Compound & Symmetry & Functional & D_calc [g cm⁻³] & Energy relative to the most stable decomposition products [meV/atom] & E_coh [eV per atom] \\
\hline
Pb₂SeS & R3̄m & DFT (r2SCAN) & 7.78 & 5 & 3.45 \\